Calculated properties

compound & space group & functional & number of electrons in occupied 4d states per Y atom & yttrium 4d band centre (filled states only, Fermi level at zero) [eV] & number of electrons in occupied 4d states per Pd atom & palladium 4d band centre (filled states only, Fermi level at zero) [eV] & number of electrons in occupied 4s states per Ge atom & germanium 4s band centre (filled states only, Fermi level at zero) [eV] \\
\hline
Y$_{2}$PdGe$_{3}$ (yttrium palladium germanide) & P6/mmm, no. 191 & r2SCAN & 2.0 & -2.66 & 9.3 & -3.93 & 1.3 & -9.58 \\